Computed values

formula & space group & case & functional & remark & result \\
\hline
sodium lithium antimonide NaLi2Sb & Fm-3m & neutral Li_Sb center, 32-atom supercell & B1WC & doubtful & net spin magnetic moment per cell 0.250 μ_B; maximum local spin moment 0.007 μ_B \\
ordered In0.8Ga0.2As0.8Sb0.2 & Imm2 & neutral v_As center (site 2 of 4), 30-atom supercell & DFT-HSE06 & doubtful & net spin magnetic moment per cell 0.500 μ_B; maximum local spin moment 0.068 μ_B \\
CsMnF4 & P4/n & neutral Mn vacancy, 24-atom cell & DFT-HSE06 & - & net spin magnetic moment per cell 11 μ_B; maximum local spin moment 3.404 μ_B \\
hafnium platinum silicide HfPtSi & Pnma & Fe_Si center, 1 in every 8 substituted & DFT-PBEsol & doubtful: the moment doesn't fit the electron count, so bands are partly filled on this k-mesh & net spin magnetic moment per cell 1.379 μ_B; maximum local spin moment 1.349 μ_B \\
Rb3NbSe3Te & R3m & neutral Rb_i center, 32-atom supercell & DFT-r2SCAN & - & net spin magnetic moment per cell 1 μ_B; maximum local spin moment 0.277 μ_B \\
cesium vanadium chloride CsVCl6 & F-43m & S_Cl center, 1 in every 24 substituted & DFT-r2SCAN & - & net spin magnetic moment per cell 1 μ_B; maximum local spin moment 0.378 μ_B \\
In3AlP3As & Cm & neutral In-on-P antisite (site 1 of 2), 32-atom cell & DFT-PBEsol & doubtful: the moment doesn't fit the electron count, so bands are partly filled on this k-mesh & net spin magnetic moment per cell 0.602 μ_B; maximum local spin moment 0.071 μ_B \\
β′-MoO3 & P21/c & Zr substituting for Mo (site 2 of 2), 1 in 8 & DFT-r2SCAN & - & net spin magnetic moment per cell 2 μ_B; maximum local spin moment 0.744 μ_B \\
BiInMn2O6 & R3 & Fe substituting for Mn (site 1 of 2), 1 in 8 & TM & doubtful: the run may have ended in a false, metastable or unconverged electronic or spin state & net spin magnetic moment per cell 29 μ_B; maximum local spin moment 4.078 μ_B \\
Al4PAs3 & P-4m2 & Ge substituting for P, 1 in 4 & DFT-r2SCAN & doubtful & net spin magnetic moment per cell 0.331 μ_B; maximum local spin moment 0.084 μ_B \\
rutile plumbic oxide & - & Mg_Pb center, 25% Mg doping & r²SCAN+rVV10 & doubtful: the cell isn't fully relaxed & net spin magnetic moment per cell 2 μ_B; maximum local spin moment 0.408 μ_B \\
AuOCl (gold(III) oxide chloride) & R-3 & H_O center, 1 in every 12 substituted & DFT-PBEsol & - & net spin magnetic moment per cell 1 μ_B; maximum local spin moment 0.169 μ_B \\
ordered K1.5Na0.5FeO4 & P-3m1 & Co_Fe center, 1 in every 6 substituted & r²SCAN+rVV10 & doubtful: the run may have ended in a false, metastable or unconverged electronic or spin state & net spin magnetic moment per cell 13 μ_B; maximum local spin moment 1.708 μ_B \\
zirconium tin selenide ZrSn2Se6 & P-3m1 & P_Se center (site 3 of 3), 1 in every 24 substituted & rev-vdW-DF2 & doubtful: the moment doesn't fit the electron count, so bands are partly filled on this k-mesh & net spin magnetic moment per cell 0.769 μ_B; maximum local spin moment 0.112 μ_B \\
AcOH & R-3m & N_O center, 1 in every 8 substituted & DFT-PBEsol & - & net spin magnetic moment per cell 1 μ_B; maximum local spin moment 0.595 μ_B \\
Ti3Si5C8 & Pm & Al_Si center (site 4 of 5), 1 in every 10 substituted & r²SCAN+D3(BJ)-ATM & - & net spin magnetic moment per cell 1 μ_B; maximum local spin moment 0.225 μ_B \\
magnesium thallium cobalt fluoride MgTl2CoF6 & Fm-3m & Hg_Tl center, 1 in every 6 substituted & DFT-HSE06 & - & net spin magnetic moment per cell 10 μ_B; maximum local spin moment 2.785 μ_B \\
rubidium chromium selenide RbCrSe2 & R3m & neutral Cu_i center, 28-atom supercell & DFT (LDA) & - & net spin magnetic moment per cell 22 μ_B; maximum local spin moment 3.321 μ_B \\
AlB3N4 & P-43m & neutral N vacancy, 64-atom cell & DFT-r2SCAN & - & net spin magnetic moment per cell 0.999 μ_B; maximum local spin moment 0.141 μ_B \\
KZn2BO3Br2 & R32 & As substituting for O, 1 in 12 & optB88-vdW & - & net spin magnetic moment per cell 1.001 μ_B; maximum local spin moment 0.313 μ_B \\
2H-copper aluminum dioxide & P63/mmc & Pt_Cu center, 1 in every 8 substituted & BLYP+U & - & net spin magnetic moment per cell 1.002 μ_B; maximum local spin moment 0.328 μ_B \\
Cu2NiSnO4 & P2/m & neutral Ni vacancy, 32-atom cell & r²SCAN+rVV10 & - & net spin magnetic moment per cell 4 μ_B; maximum local spin moment 1.607 μ_B \\
rubidium sodium aluminum hydride Rb2NaAlH6 & Fm-3m & Sn_Al center, 1 in every 4 substituted & DFT-r2SCAN & doubtful & net spin magnetic moment per cell 0.481 μ_B; maximum local spin moment 0.051 μ_B \\
In3PAs2 & P63mc & neutral v_As center (site 1 of 2), 36-atom supercell & rMS-RPBEl & doubtful & net spin magnetic moment per cell 0.333 μ_B; maximum local spin moment 0.038 μ_B \\
kagome-staircase nickel orthovanadate & - & Li_V center, 1 in every 4 substituted & r²SCAN+rVV10 & - & net spin magnetic moment per cell 10 μ_B; maximum local spin moment 1.627 μ_B \\
Al4PAsSb2 & Amm2 & Se substituting for P, 1 in 4 & DFT-PBEsol & doubtful & net spin magnetic moment per cell 0.109 μ_B; maximum local spin moment 0.014 μ_B \\
MgZn2WO6 & R3 & neutral Zn vacancy (6-fold site), 40-atom cell & DFT-PBEsol & doubtful & net spin magnetic moment per cell 2 μ_B \\
Na2LaO6I & R-3 & N substituting for O, 1 in 18 & r²SCAN+D3(BJ)-ATM & - & net spin magnetic moment per cell 1 μ_B; maximum local spin moment 0.692 μ_B \\
ordered AgInSe0.5Te1.5 & C2 & Bi_Te center (site 1 of 2), 1 in every 12 substituted & r²SCANh & - & net spin magnetic moment per cell 1 μ_B; maximum local spin moment 0.329 μ_B \\
ordered Ga0.75Al0.25BN2 & P3m1 & Hg_B center (site 1 of 4), 25% Hg doping & DFT-HSE06 & doubtful: the k-mesh, or the interpolation on it, may be too coarse & net spin magnetic moment per cell 0.375 μ_B; maximum local spin moment 0.323 μ_B \\
BaPbF6 (barium hexafluoroplumbate(IV)) & R-3m & O_F center, 2.08% O doping & DFT-PBEsol & - & net spin magnetic moment per cell 1 μ_B; maximum local spin moment 0.847 μ_B \\
magnesium cadmium telluride MgCd5Te6 & P-4m2 & Sb_Te center (site 1 of 3), 1 in every 12 substituted & DFT-HSE06 & doubtful & net spin magnetic moment per cell 1 μ_B; maximum local spin moment 0.368 μ_B \\